Simulation summary

Task: estimate the DFT-PBEsol result for a single Ti adatom on Pt(111) under 1.5% of biaxial tension.
Answer: shortest distance to an Pt atom at the transition state of the lowest-barrier hop 2.26 Å, perpendicular height at the transition state for the most favourable hop, referenced to the clean surface's highest atom 1.59 Å, atoms-in-molecules (AIM) charge at the saddle point of the minimum-barrier hop 1.35 e and absolute Hirshfeld spin moment of the adatom at the saddle point of the easiest hop 0.00 μ_B